Formula; Space group; System; Method; Calculated electronic band gap [eV]
Hf2ZrCoCu2Al3; Amm2; (010) facet, 16.7 Å slab; HSE12s; 0.0